Simulation summary

Formula & Space group & Method & Small-sphere absorption in water over the 400–700 nm range [μm²/μm³] & Small-sphere absorption in water over the 700–1350 nm range [μm²/μm³] \\
\hline
SrCaPt2Sn4 & Amm2 & DFT (r2SCAN) & 16 & 7.9 \\
Zn6Au4Sr & P-6m2, No. 187 & DFT (r2SCAN) & 16 & 2.3 \\
MgRhZn & Amm2 & DFT (r2SCAN) & 20 & 4.8 \\
Co4Ag3SrO12 & Im-3, No. 204 & r2SCAN+U & 16 & 10 \\